Calculated properties

Task: estimate the r2SCAN+rVV10 result for Cu2HgGeTe2Se2 [Fmm2].
Answer: zz component of the Hg electric-field-gradient tensor in its principal axis system -10.3 ×10²¹ V/m² and EFG asymmetry (Hg) 0.49

Q: What does r2SCAN+rVV10 give for Li2HgGeSe4 [I-42m]?
A: The zz component of the Hg electric-field-gradient tensor in its principal axis system is 10.1 ×10²¹ V/m² and the EFG asymmetry (Hg) is 0.00.

Task: estimate the r²SCAN result for LaIrCuSi2 [I-4m2, no. 119].
Answer: zz component of the Ir electric-field-gradient tensor in its principal axis system -17.3 ×10²¹ V/m² and EFG asymmetry (Ir) 0.00

Q: What does r²SCAN give for CaOsSi [P4/nmm]?
A: The zz component of the Os electric-field-gradient tensor in its principal axis system is 32.7 ×10²¹ V/m² and the EFG asymmetry (Os) is 0.00.

Task: estimate the r²SCAN result for Mn4AuAlC2 [P-6m2, no. 187].
Answer: zz component of the Au electric-field-gradient tensor in its principal axis system -16.3 ×10²¹ V/m², EFG asymmetry (Au) 0.00, magnitude of the Au quadrupole coupling constant 216 MHz and highest-frequency Au NQR line 108 MHz

Task: estimate the r²SCAN result for La2PtAu3Zn4 [P-4m2, no. 115].
Answer: zz component of the La electric-field-gradient tensor in its principal axis system 0.51 ×10²¹ V/m², EFG asymmetry (La) 0.78, zz component of the Pt electric-field-gradient tensor in its principal axis system 18.3 ×10²¹ V/m² and EFG asymmetry (Pt) 0.00

Q: What does r²SCAN give for ZrNiAu [I4mm, no. 107]?
A: The zz component of the Au electric-field-gradient tensor in its principal axis system is -15.5 ×10²¹ V/m², the EFG asymmetry (Au) is 0.00, the magnitude of the Au quadrupole coupling constant is 205 MHz and the highest-frequency Au NQR line is 102 MHz.

Task: estimate the r²SCAN result for Ba4RhBi [C2/c, no. 15].
Answer: zz component of the Rh electric-field-gradient tensor in its principal axis system 6.21 ×10²¹ V/m², EFG asymmetry (Rh) 0.15, zz component of the Bi electric-field-gradient tensor in its principal axis system 16.0 ×10²¹ V/m², EFG asymmetry (Bi) 0.62, magnitude of the Bi quadrupole coupling constant 164 MHz and highest-frequency Bi NQR line 26.4 MHz